Simulation summary

low quartz (silica), carbon-hydrogen pair (C_O–Hᵢ), charge -1, atom: C with 1 H at 1.09 Å and 2 Si at 1.73 Å, part of the defect | PBEsol ΔSCF on r2SCAN geometries (remark: such values missed their lab check) | C 1s XPS chemical shift vs. C on the Si site (q = 0): -11.54 eV
CH₂CC* on the N-terminated ε-TaN(10-11) surface | rev-vdW-DF2 | total net Bader charge summed over the adsorbate atoms: -1.46 e | work function shift on adsorption at 1 adsorbate per 1.12 nm²: 0.26 eV | upper end of the adsorbate's harmonic vibrational spectrum: 3046 cm-1
gas-phase dissociative ionization e⁻ + AlH3(thf) → AlH3⁺ + THF + 2 e⁻, thf: tetrahydrofuran | PBE0-D3(BJ)//ωB97X-D3(BJ) (remark: not checked against measurements) | reaction threshold energy from thermochemistry at 0 K: 11.26 eV
clean GaN(10-10) with one Sc atom substituted at the nearest same-type surface site not bonded to the reaction site, reaction NH3(g) → NH2* + H* (dissociative adsorption; NH2 goes to the Ga atom and H to the N atom) at two bonded surface atoms (bare Ga and bare N), lateral cell area of 1.32 nm² | rev-vdW-DF2//r2SCAN+rVV10 (remark: not checked against measurements; the adsorbed state is at another site) | adsorption energy before reaction, E(adsorbed) − E(separated): -1.47 eV
amorphous In-Ga-Zn oxide (In:Ga:Zn = 4:1:1), O atom (bonded to 2 In, 1 Ga and 1 Zn; 2.71 Å from the defect) at an O vacancy holding two H (charge +2; as one H on metal and a hydroxyl; the missing O was bonded to 3 In and 1 Zn; nearest metals Zn at 1.9 Å, In at 2.1 Å, In at 2.2 Å, In at 2.4 Å and In at 3.6 Å) | LAK on r2SCAN geometries (remark: such values missed their lab check; a learned potential made the glass) | ¹⁷O quadrupole coupling C_Q (eQV_zz/h): -1.92 MHz
gas-phase reaction Bi(iBu)3 → Bi(iBu)2 + iBu | r2SCAN-D4//PBE0-D3(BJ) (remark: not checked against measurements) | bond-breaking enthalpy at 298 K: 183.0 kJ mol⁻¹
H interstitial in amorphous In-Ga-Zn-O (In:Ga:Zn = 1:4:1), mean over O sites with In1Ga1Zn1 coordination | r2SCAN meta-GGA (remark: a learned potential made the glass; not checked against measurements) | energy relative to the average O site, charge +1: -0.26 eV
layered hexagonal Al₀.₈₃Sc₀.₁₇N doped with 16.7 cat% Y, held flat, unstressed, disorder represented by a single Al₃₂Sc₈Y₈N₄₈ quasirandom cell | DFT-LDA (remark: not checked against measurements) | a-axis lattice parameter: 3.452 Å | lattice constant c: 4.360 Å
pristine Ru(0001), C atom (bonded to H and 2 O) of intact adsorbed HCOOH, coverage 0.99 × 10¹⁴ cm⁻² | r2SCAN+rVV10 (remark: at best metastable, as a reacted form is lower) | C-H bond distance: 1.09 Å | smallest bonded C–O distance: 1.23 Å | maximum C–O bond length: 1.30 Å | height along the surface normal, measured from the adsorbate-free slab's topmost heavy atom: 3.1 Å
gaseous MoO2Me⁻, triplet, anion of: methyldioxomolybdenum | B2GP-PLYP-D3(BJ)//ωB97X-D3(BJ) (remark: the singlet is spin-contaminated, so the true gap may differ much; a ground state's spin is unsure) | singlet–triplet electronic energy gap (E_S − E_T): 0.13 eV
polar tetragonal (P4mm) KNbO₃(001) slab between the (001) faces of two short-circuited platinum electrodes, 17 cation planes thick, ending in NbO2, fcc Pt strained to fit the film, abrupt single-domain model | RPBE on r2SCAN+rVV10 geometries (remark: the same calculation in HSE06 missed its lab check; sensitive to the k-mesh; carriers spilled into the film in r2SCAN+rVV10, so barriers and fields reflect a pinned band edge, not the interface) | Φ_n (P pointing away from the interface): -0.01 eV | electron barrier height for polarization directed toward the interface: -0.47 eV | p-type SBH (polarization away from the interface): 1.65 eV | Schottky barrier for holes Φ_Bp (P toward the contact): 2.11 eV
gas-phase reaction AlCl2(OMe) → AlCl(OMe) + Cl | CCSD(T)//PBE0-D3(BJ) (remark: not checked against measurements) | bond-breaking enthalpy at 298 K: 485.9 kJ mol⁻¹
NiSi(010) (clean surface, Pnma indexing, b = shortest axis), C atom (in C2H5S; bonded to 3 H and C) of reacted EtSH (split into C2H5S (on Si) and H (on Si)), coverage 0.89 × 10¹⁴ cm⁻² | r2SCAN+rVV10 (remark: the thin slab distorts; the surface is metastable, as it has a lower form; other products may be lower) | C-H bond distance: 1.09 Å | r(C-C): 1.51 Å | height along the surface normal, measured from the adsorbate-free slab's topmost heavy atom: 3.5 Å
amorphous AlN network, reaction Al-N + H2O → Al-OH + H-N of one molecule with one Al-N bond, at one 1.83 Å bond picked as typical, with the attacked Al bonded to 4 N, and the leaving N to 4 Al at angles of 104°, 108° and 114° to the bond, in the product | r2SCAN+rVV10 (remark: a learned potential made the glass; other bonds change too; the molecule falls apart with no barrier; the attacked bond doesn't fully break) | Bader charge on the attacked Al atom: 2.44 e | Bader charge on the leaving N atom: -2.00 e | atoms-in-molecules (AIM) net charge of the molecule's oxygen: -1.59 e | atoms-in-molecules (AIM) net charge of the transferred hydrogen: 0.34 e
a-InGaZnO (In:Ga:Zn = 2:1:1), O atom (bonded to 2 In and 2 Zn; 2.48 Å from the defect) at interstitial H (charge -1; as H on metal; nearest metals Zn at 1.7 Å, In at 1.9 Å, In at 2.6 Å, Zn at 2.7 Å and In at 3.0 Å) | HSE06 on r2SCAN geometries (remark: such values missed their lab check; a learned potential made the glass; usually not the lowest form at this charge) | ¹⁷O quadrupole coupling C_Q (eQV_zz/h): 2.55 MHz
alpha-gallium nitride, cobalt in an interstitial position (Coᵢ), charge +1, spin 1, about C3v symmetry, nucleus: Co with 6 N at 2.13 to 2.41 Å and 6 Ga at 2.26 to 2.56 Å, part of the defect and with the most spin | DD-PBE0 on HSE06 geometries | local spin population from Voronoi analysis: 1.800 electrons
low-density amorphous InGaZnO₄ (5.53 g/cm³), O atom (bonded to 3 In and 1 Zn; to 2 In and 1 Zn without the defect; 3.90 Å from the defect) at an O vacancy holding one H (charge -1; as H on metal; the missing O was bonded to 1 In, 1 Ga and 1 Zn; nearest metals Zn at 1.8 Å, In at 2.4 Å, Ga at 2.8 Å, In at 2.9 Å and Zn at 3.0 Å) | HSE06 on r2SCAN geometries (remark: such values missed their lab check; a learned potential made the glass; metals trap two of the electrons, and in HSE06 such forms are almost never as stable as charge +1; includes a lasting rearrangement of the glass) | ¹⁷O quadrupole coupling C_Q (eQV_zz/h): -3.66 MHz
Si₀.₅Ge₀.₅(100) with each Si–Ge dimer capped by OH at Si and H at Ge, alternating sides along the row, etch step (*Ge)(*GeH)(*Si)Si(OH) + HBr(g) → (*Ge)(*GeH)(*Si)SiBr + H2O(g) (HBr replacing OH), reacting Si initially bonded to O (1.66 Å), Si (2.36 Å), Ge (2.40 Å) and Ge (2.47 Å), breaking the 1.66 Å bond, cell area 1.22 nm² | HSE06-D3(BJ)//r2SCAN+rVV10 with a CCSD(T) cluster correction (remark: not checked against measurements; one random arrangement of the alloy) | E_ads = E(surface + reactant) − E(surface) − E(reactant): -0.41 eV | E_rxn (non-interacting products minus non-interacting reactants): -0.35 eV | relative energy of the adsorbed product state (separated reactants = 0): -0.70 eV | E_des of the gaseous product: 0.35 eV
baddeleyite (zirconium dioxide), hydrogen in an interstitial position (Hᵢ), ground-state configuration in each charge state | DD-r2SCAN (remark: not checked against measurements) | relaxation volume at charge +1, Fermi level at the top of the valence band: -0.8 Å^3 | Ω_rel for q = +1 with E_F at the conduction-band minimum: -0.5 Å^3 | change in formation energy per unit tensile biaxial strain in the (001) plane for charge state +1 with the Fermi level at the valence band maximum: -31 meV/% | slope of defect formation energy vs. tensile strain, uniaxial stress along [100], charge +1, Fermi level at the valence band edge: 34 meV/%
silicon (100) surface, 2×1 dimer reconstruction, with one hydrogen atom on each dimer atom, reaction RuCpEt(CO)2 → Ru(C5H5)Et(CO)* + CO (RuCpEt(CO)2 = dicarbonyl(cyclopentadienyl)(ethyl)ruthenium), at a gas pressure of 10 Pa, in a 1.18 nm² simulation cell | transition-state theory on r2SCAN+rVV10 (remark: this method missed its lab check on sticking probabilities; a lower path may exist; with estimated vibrations) | log10 of the net rate per site in s⁻¹ at 150 °C, ignoring competing reactions: -22.6 | log10 of the net rate per site in s⁻¹ at 250 °C, ignoring competing reactions: -18.3 | log10 of the net rate per site in s⁻¹ at 350 °C, ignoring competing reactions: -15.4 | log10 of the net rate per site in s⁻¹ at 450 °C, ignoring competing reactions: -13.3
a-Al₂O₃ (7.2 OH/nm²), Si atom (bonded to C and 3 Cl, and to O of the surface) of intact adsorbed Si(nPr)Cl3, coverage 0.90 × 10¹⁴ cm⁻² | r2SCAN on r2SCAN+rVV10 geometries (remark: one small patch, and a learned potential made the glass; the surface is metastable, as it has a lower form; at best metastable, as a reacted form is lower; a bond of the surface opens) | Q_Bader of Si (ground state): 2.86 e | net Bader charge of the core-ionized silicon atom, core-hole charge included: 2.13 e | core-hole-induced increase in the adsorbate's Bader electron count (overestimates CT): 0.22
HF₂⁻-induced Si-Si cleavage in water of the SiH₂-SiH₂ linkage in the cyclic a-Si model cluster SiH₂(SiH₂)₄, microsolvated by 3 extra waters, 1 mol/L etchant, associative route | r2SCAN-D4/SMD//B3LYP-D4 (remark: this method missed its lab check; rough, as its top isn't a saddle) | largest free energy barrier at 25 °C measured from the reactants or any preceding minimum: 82.9 kJ mol⁻¹ | log10(k_Eyring/s⁻¹) per bond at 25 °C with 1 mol/L etchant: -1.7
monoclinic hafnia, tin-vacancy pair (Sn_Hf–V_O), on O bonded to 3 Hf at 2.08 Å on average, magnetization 0 μB per cell at charge +2 and 1 μB per cell at charge +1, not the lowest-energy form at charge +2 | HISS (remark: one charge is never the lowest (negative U); the host also self-traps holes; such barriers missed their lab check, and real ones can be far lower) | classical hole capture barrier at charge +1 from the configuration coordinate diagram: 0.98 eV | Marcus barrier for hole capture in charge state +1: 0.80 eV
Pt substituting for one Si atom at a depth of 3.1 Å in Si-terminated PtSi(011), lattice parameters b < a < c | rev-vdW-DF2 (remark: this method missed its lab check on pure metals) | E_sub (Pt replacing Si, solid Pt and Si as references): 1.32 eV | energy change on moving the impurity to this site from an equivalent site 5.1 Å below the surface: 0.16 eV
bixbyite indium(III) oxide (Ia-3, cubic), oxygen self-interstitial (Oᵢ), charge +2, C1 symmetry, atom: the defect's O, with 2 O and 1 In as neighbours | r2SCAN meta-GGA | highest single-atom vibrational wavenumber with all other atoms frozen: 732 cm-1 | Einstein-oscillator wavenumber ν̃_E for one atom vibrating along its second-stiffest axis in an otherwise rigid lattice: 595 cm-1 | single-atom vibrational frequency in the softest direction with all other atoms frozen: 253 cm-1
monoclinic (P21/c) HfO2 with Bi on 6.25% of the cation sites and compensating vacancies on 1.56% of the O sites, stress-free, one quasi-random Hf30Bi2O63 cell | r2SCAN meta-GGA (remark: not checked against measurements) | energy above the polar orthorhombic phase (Pca2_1): -40.0 meV per formula unit
gaseous Ru(CO)5, name: pentacarbonylruthenium | ωB97M-V without VV10//ωB97X-D3(BJ) | molecular dipole moment: 0.00 D
nitrided SiO2 on 4H-SiC(11-20), Si atom (bonded to 4 O at 1.60 to 1.63 Å; 5.6 Å into the amorphous SiO2 from the interface) in a stack | r2SCAN ΔSCF on HSE06 geometries (remark: atoms' shifts narrowly missed their lab check; one small model of the interface; the frozen core made Si's shifts 12% too large in test molecules; includes this model's interface dipole) | Si 2p chemical shift from the average binding energy in the bulk-like region of the 4H-SiC: 2.82 eV
gas-phase ion-pair formation e⁻ + Al(vinyl)Cl2 → AlCl2⁻ + C2H3⁺ + e⁻ | B2GP-PLYP-D3(BJ)//ωB97X-D3(BJ) (remark: not checked against measurements) | reaction threshold energy from thermochemistry at 0 K: 10.24 eV
cubic scandium trialuminide (Al₃Sc) (Pm-3m, cubic), zinc diffusing by the vacancy mechanism, Al-site species + V_Al pair, chemical-potential range cut off by elemental precipitation or spontaneous vacancies, stability against other compounds not imposed | r2SCAN meta-GGA (remark: this method missed its lab check; diffusion in real samples may be far faster) | activation energy of diffusion with equilibrium vacancies, Al-rich: 2.62 eV | activation energy of diffusion with equilibrium vacancies, Sc-rich: 1.96 eV
polar orthorhombic (Pca21) HfO₂ with Sc on 6.25% of the cation sites and F on 3.12% of the anion sites, unstressed, disorder represented by a single Hf₃₀Sc₂O₆₂F₂ quasirandom cell | r2SCAN+rVV10 (remark: not checked against measurements) | Hill average of the bulk modulus, K_H: 224 GPa | Hill-averaged shear modulus: 118 GPa
unimolecular decomposition of BF₂Br(g) to BF₂(g) and Br(g) | r2SCAN-D4//ωB97X-D3(BJ) (remark: not checked against measurements) | BDE(0 K): 4.33 eV